Calculated properties

DFT (r2SCAN) run on Hf5TiRh4 in P4/mmm finished: volume = 17.6 Å³/atom